Calculated properties

Q: What does hybrid DFT (HSE06) give for AgAlTe2 (space group I-42d) (temperature: 300)?
A: The lattice thermal conductivity along c at 300 K by the Boltzmann equation in HSE06 is 1.88 W/(m K).

Task: estimate the DFT (r2SCAN) result for orthorhombic AgLa3O (space group Cmcm).
Answer: resistivity at 300 K of a square wire 8 nm wide in r2SCAN, with any correction for spin-orbit coupling 122.3 μΩ cm, Drude lifetime of the electrons at 300 K in r2SCAN, with any correction for spin-orbit coupling 4.6 fs, phonon-limited resistivity at 77 K by Ziman's formula in r2SCAN, with any correction for spin-orbit coupling 28.92 μΩ cm, plasma energy in r2SCAN, with any correction for spin-orbit coupling 2.82 eV, rise of the phonon-limited resistivity with temperature at 300 K 0.343 % per K and ratio of the highest to the lowest resistivity by direction in r2SCAN, with any correction for spin-orbit coupling 1.47

Task: estimate the HSEsol result for cubic AlIn3Sb4 (space group P-43m).
Answer: calculated least direct gap 0.90 eV, calculated band gap with spin-orbit coupling 0.65 eV, density 5.48 g/cm³ and energy above competing phases 7 meV/atom

Q: What does Meep, on r²SCAN give for cubic Ga16Rh7Ti6 (space group Fm-3m) (gap: HSE06)?
A: The mask's difference in best focus between two pitches is 6.0 nm and the contrast of the mask's dense lines is 94.6 %.

Q: What does r²SCAN+rVV10 give for a (1 0 0)-oriented surface of cubic BeHg3Te4 (space group P-43m)?
A: The ionization energy is 5.23 eV.

Q: What does r²SCANh give for monoclinic Li5NbO5 (space group C2/m)?
A: The net magnetic moment is 0.00 μB/atom.

Q: What does DFT (r2SCAN) give for TiCrB4 (space group P6/mmm)?
A: The volume is 8.2 Å³/atom.

Task: estimate the r²SCAN+rVV10 result for MgZnS2 (space group P-4m2).
Answer: density 3.06 g/cm³, energy above competing phases 46 meV/atom and cohesive energy 3.70 eV/atom

Q: What does TASK give for tetragonal Ag2Cu2S4Ti (space group I-42m)?
A: The calculated excess of the least direct gap over the band gap in TASK is 0.15 eV.

Task: estimate the DFT (r2SCAN) result for a (0 1 0)-oriented surface of orthorhombic iridium monosilicide.
Answer: surface energy 2.04 J/m2

Q: What does r²SCAN+rVV10 give for hexagonal ReSiTa (space group P-62m)?
A: The bulk modulus is 281 GPa.

Task: estimate the r²SCAN+rVV10 result for K2Zn5As4 (space group Cmcm).
Answer: bulk modulus 53 GPa

Q: What does DFT (r2SCAN) give for monoclinic BiCa2F (space group P21/c)?
A: The lattice thermal conductivity along a at 300 K by the Boltzmann equation in r2SCAN is 1.31 W/(m K), the lattice thermal conductivity along b at 300 K by the Boltzmann equation in r2SCAN is 1.47 W/(m K), the lattice thermal conductivity along c at 300 K by the Boltzmann equation in r2SCAN is 1.15 W/(m K), the free path beyond which half of the heat is carried at 300 K by the Boltzmann equation in r2SCAN is 30.6 nm, the mean lattice thermal conductivity with one isotope of each element at 300 K by the Boltzmann equation in r2SCAN is 1.32 W/(m K) and the share of the heat-carrying phonons' scattering that is by four-phonon collisions at 300 K by the Boltzmann equation in r2SCAN is 16.5 %.

Q: What does Boltzmann equation in r²SCAN, with S's mass set to 79 give for tetragonal SSiY2 (space group I41/amd) (temperature: 300, mass of: S, mass: 79.0)?
A: The mean width of the phonons, as a share of their frequency, at 300 K by the Boltzmann equation in r2SCAN, with one element's mass changed is 0.46 %, the share of the lattice thermal conductivity that is tunnelling between modes at 300 K by the Boltzmann equation in r2SCAN, with one element's mass changed is 1.21 %, the share of the heat-carrying phonons' scattering that is by four-phonon collisions at 300 K by the Boltzmann equation in r2SCAN, with one element's mass changed is 13.9 % and the free path beyond which half of the heat is carried at 300 K by the Boltzmann equation in r2SCAN, with one element's mass changed is 69.9 nm.

Task: estimate the G0W0@r²SCAN result for hexagonal Hf3InN2 (space group P-6m2).
Answer: lifetime of electrons at 2 eV by G0W0 6.8 fs, inelastic mean free path of electrons at 2 eV by G0W0 2.3 nm, inelastic mean free path of electrons at 5 eV by G0W0 0.7 nm, lifetime of holes at 2 eV by G0W0 4.8 fs and inelastic mean free path of holes at 2 eV by G0W0 1.8 nm

Task: estimate the DFT (r2SCAN) result for orthorhombic AlGa2N3 (space group Cmc21).
Answer: bulk modulus 202 GPa